Computed values

## Au (Fm-3m), V on Au's site
PBEsol results
local magnetic moment of the V defect atom, positive when parallel to the cell's total moment: 2.21 μ_B